Calculated properties

gaseous CoO, 10 Pa in N2 carrier gas at 100 Pa by unimolecular rate theory on r2SCAN-D4//PBE0-D3(BJ) (remark: the same calculation in ωB97M-V missed its lab check on main-group rates) -> log10 of the upper-bound overall first-order rate of one-step unimolecular decomposition in s⁻¹ at 100 °C -53.5, log10 of the upper-bound overall first-order rate of one-step unimolecular decomposition in s⁻¹ at 200 °C -40.8, log10 of the upper-bound overall first-order rate of one-step unimolecular decomposition in s⁻¹ at 300 °C -32.5, log10 of the upper-bound overall first-order rate of one-step unimolecular decomposition in s⁻¹ at 400 °C -26.7
β-Si3N4(0001) with 6.0 NH2 and 6.0 NH per nm², reaction Hf-N-H* + BCl3 → Hf-N-BCl2* + HCl (next cycle's ligand exchange; following N-H* + HfCl4 → N-HfCl3* + HCl and then N-HfCl3* + NH3 → N-HfCl2(NH2)* + HCl and then N-HfCl2(NH2)* + NH3 → N-HfCl(NH2)2* + HCl and then N-HfCl(NH2)2* + NH3 → N-Hf(NH2)3* + HCl; the grafted Hf is bonded to one N and two NH2 of the surface), 1.50 nm² cell by transition-state theory on RPBE//r2SCAN+rVV10 (remark: r2SCAN+rVV10 missed its lab check on barriers; the products lie above the transition state) -> log₁₀ of the first-order rate constant for crossing the barrier from an intermediate, in s⁻¹, at 100 °C 5.0, log₁₀ of the first-order rate constant for crossing the barrier from an intermediate, in s⁻¹, at 200 °C 6.9, log₁₀ of the first-order rate constant for crossing the barrier from an intermediate, in s⁻¹, at 300 °C 8.2, log₁₀ of the first-order rate constant for crossing the barrier from an intermediate, in s⁻¹, at 400 °C 9.1
Cl at the Σ3 (112)[1-10] symmetric tilt grain boundary in fcc Cu, one solute atom per 0.63 nm² by RPBE (remark: only its sign in r2SCAN was checked against measurements) -> free-surface minus interface segregation energy per solute atom (Rice-Wang, negative = embrittling), with the most stable site on either fracture surface -3.23 eV
α-quartz SiO2, complex formed by Al replacing Si and F replacing O (AlSi–FO), charge +1, spin 1/2, about C1 symmetry, nucleus: Si with 4 O at 1.60 to 1.63 Å, 3.65 Å from the atom with the most spin by HSE06 (remark: HSE06, which gave the structure, may spread the hole too far; the isotropic part lacks core polarization) -> isotropic part of the ²⁹Si hyperfine tensor 13.6 MHz, anisotropic part b of the silicon-29 hyperfine interaction (where A∥ = a + 2b) -0.46 MHz
the reaction CH2CH* + O* → C2H2* + OH* on Rh(211) by r2SCAN+rVV10//rev-vdW-DF2 (remark: the same calculation in rev-vdW-DF2 missed its lab check; the slab's lower magnetic state isn't used) -> energy barrier measured from the isolated adsorbed reactants 1.14 eV
cyclo[C(CHCH3)CHCHCHCH] adsorbed on Ni/Si-terminated NiSi(111) by rev-vdW-DF2 -> shortest interfacial C–Si bond, adsorbate C to surface Si 1.96 Å, longest C-C bond length in the adsorbate 1.53 Å
Si(100)-(2×1) surface with one OH and one H per dimer and all OH groups aligned on one side of the row, MoO2Cl2 adsorbed, 1.18 nm² supercell by r2SCAN+rVV10 -> adsorption-induced change in cell dipole moment, positive with the positive end outward -0.31 e Å, zero-point energy (ZPE) contribution to the adsorption energy 0.05 eV, entropy change upon adsorption within the harmonic approximation, T = 250 °C, p = 1 bar -193 J/(mol K)
TiO2 in non-crystalline form, reaction Ti-O + NH3 → Ti-NH2 + H-O of one molecule with one Ti-O bond, arithmetic mean across 3 typical bonds by rev-vdW-DF2 on r2SCAN+rVV10 geometries (remark: the same calculation in r2SCAN+rVV10 missed its lab check on reaction energies; a learned potential made the glass; the search is unsure in glasses with a metal; at some sites the attacked bond doesn't fully break) -> product-state energy with the free molecule plus empty glass as the zero of energy (negative = more stable) 1.47 eV
an isolated pair of neutral Ir and Pt atoms, lowest electronic state found, relative to the separate atoms by scalar-relativistic Hartree-Fock (remark: not checked against measurements; lacks spin-orbit coupling, which matters here) -> interatomic potential at 1.8 Å 7.467 eV, interatomic potential at 2 Å 2.231 eV, interatomic potential at 2.2 Å 0.422 eV
Nb_6 cluster on the clean TiN(100) surface, non-reacted adsorption configuration by PBEsol (remark: the same calculation in r2SCAN+rVV10 missed its lab check; a larger cell may hold a lower, longer shape) -> energy of the heaped or upright form less the flat-lying form 1.69 eV
pristine RuAl(110), surface Ru atom (bonded to 6 Al and 4 Ru, and to Mo of the adsorbate; 0.2 Å below the adsorbate-free surface's top heavy atom) beside reacted MoF6 (split into F5Mo (on Al and Ru) and F (on Al and Ru)), θ = 1.00 nm⁻² by r2SCAN+rVV10 (remark: other products may be lower) -> smallest bonded Ru–Al distance 2.54 Å, maximum Ru–Al bond length 2.73 Å, minimum Ru–Ru bond length 2.71 Å, longest Ru-Ru bond distance 2.99 Å, Ru–Mo bond length to the adsorbate 2.23 Å
one Pd atom on a perfect hexagonal SiO2 bilayer sheet without a substrate by r2SCAN+rVV10 (remark: not checked against measurements; the atom falls into the opening, which then holds it; a hop in from further out wasn't calculated) -> penetration barrier through the sheet from the landing site 0.00 eV